DFT results

P at the interface of a Σ7 (0001) twist bicrystal of hcp Ru (0.75 at/nm² of solute) was studied in r2SCAN meta-GGA (remark: this method missed its lab check), where its minimum segregation energy over all sites, relative to the most stable bulk Ru site (negative if bound) equals -1.13 eV.